| crystal | space group | case | method | remark | highest zone-center phonon frequency [cm-1] |
|---|---|---|---|---|---|
| LaH2F | P6/mmm | -3% uniaxial strain along [11-20] | GGA-PBEsol | without LO-TO splitting | 1180 |
| ordered Mg0.5Cd0.5CuO2 | P3m1, no. 156 | - | PET-OMat-S (machine-learned potential) | without LO-TO splitting | 564 |
| Ta3As5 | Pmmm, no. 47 | - | PET-OMat-S (machine-learned potential) | without LO-TO splitting | 209 |
| Cu2Co3Ni3 | P4mm, no. 99 | - | EAM (force field) | without LO-TO splitting | 310 |
| Sr2BiNbO6 | Amm2 | - | SevenNet-0+D3(BJ) (machine-learned potential) | without LO-TO splitting | 804 |
| Na2TaNbO6 | R3 | -1.5% biaxial strain in the (0001) plane | GGA-PBE | without LO-TO splitting | 907 |
| NiAl2 | P-3m1, no. 164 | +0.5% biaxial strain in the (0001) plane | r²SCAN | without LO-TO splitting | 369 |
| FePd4 | R-3m | - | EAM (force field) | without LO-TO splitting | 237 |